Calculated properties

Pt6S5Br2 (space group I-4m2, #119)
functional: HSE06+D3
formation energy: -0.50 eV/atom